We ran GGA-PBEsol on D023 hafnium trialuminide (space group I4/mmm) (at a pressure of 10 GPa) and found that its calculated band gap E_g is 0.0 eV. As measured, HfAl3 (I4/mmm) at ambient pressure has a band gap of 0 eV (metallic, no gap).
We ran GGA-PBE on RbTe2O6 (space group Fd-3m) (in the CsTe2O6 lattice) and found that its average distance from each atom to its closest neighbor is 2.144 Å and its average of the 6 shortest interatomic distances from the Rb site is 3.233 Å.
When MgZn3Se4 (space group P3m1) (+1.5% (0001) biaxial strain) is calculated with GGA-PBE, the V/N is 25 Å^3/atom.
When Al2TeSe (space group R3m) is calculated with optB88-vdW (remark: doubtful), the m_e* is 0.44 m_0.
When La2IrSn4 (space group Amm2) (+1% biaxial strain in the (010) plane) is calculated with GGA-PBEsol, the mean density of states in a window of roughly ±0.2 eV centred on E_F is 0.555 states/eV per atom, the E(ε) − E(0) is 1.688 meV per atom and the average in-plane stress (tensile positive) is 1.195 GPa.
When SrPd2As2 (space group I4/mmm) is calculated with PET-MAD-S 1.6 (machine-learned potential) (remark: without LO-TO splitting), the highest Γ-point phonon frequency is 192 cm-1.
When ZrW2 (space group Fd-3m) is calculated with GGA-PBE, the a-axis length is 7.649 Å, the mass density is 13.62 g/cm3, the average distance from each atom to its closest neighbor is 2.860 Å, the minimum distance from W to its nearest neighbors is 2.704 Å and the maximum distance from W to its first-shell neighbors is 2.704 Å. Experiment gives ZrW2 (Fd-3m) a = 7.63 Å (C15) and a density of 14.31 g/cm³ (Cu2Mg type).
We ran GGA-PBEsol on LiAlSn2O6 (space group R3) (ε_biax = +2.4% in the (0001) plane, all other strains zero) and found that its calculated band gap E_g is 2.1 eV.